Calculated properties

## BN2Sc (P3m1, trigonal), (11-20) face, 6.1 Å slab
r2SCAN results
surface energy per unit area: -1.0 J/m²

## Sn2Se3 (Pnma), (010) surface, 4.0 Å film
HSE06 results
electron affinity (EA): 3.4 eV

## YAlN2 (Pna21)
r²SCAN+D3(BJ) results
electron effective mass m*: 0.83 m_e

## AuCaCuGe2 (I-4m2, tetragonal), (100) face, 6.3 Å slab
LDA results
remark: doubtful: it includes the strain energy of another functional's geometry
surface energy per unit area: 1.3 J/m²

## Hf2Pt9Ta (P4/mmm, tetragonal), neutral platinum vacancy (V(Pt)) (site 2 of 4), supercell of 24 atoms
r2SCAN results
mean outward relaxation of the nearest neighbours around the defect: -0.033 Å
maximum displacement of a host atom from its unrelaxed position: 0.092 Å

## La3O3Sn (P-1, triclinic), substitutional sulfur impurity at the oxygen site (S(O)) (site 3 of 3), 1 in every 12 substituted
PBEsol results
substitutional energy: 2.5 eV

## As2SSc3 (Immm, orthorhombic)
PBEsol results
ΔEf: -1.6 eV/atom

## FeKMo2O8 (P-3m1, trigonal), (10-10) face, 14.8 Å slab
PET-OMat-S (machine-learned potential) results
surface energy per unit area: 1.9 J/m²

## BaO6Cl2 (Fdd2), N substituting for O (site 2 of 3), 1 in 24
PBEsol results
substitutional energy: 4.4 eV

## Ga8Ru3Y3 (C2/m, monoclinic)
r2SCAN results
density of states N(E) averaged over approximately EF ± 0.4 eV: 0.489 states/eV per atom

## L12 Au3Cu
TASK results
density of states N(E) averaged over approximately EF ± 0.4 eV: 0.264 states/eV per atom

## GaMg2 (P6_3/mmc, hexagonal), substitutional lithium impurity at the magnesium site (Li(Mg)), 1 in every 36 substituted
HSE06 results
density of states N(E) averaged over approximately EF ± 0.4 eV: 0.362 states/eV per atom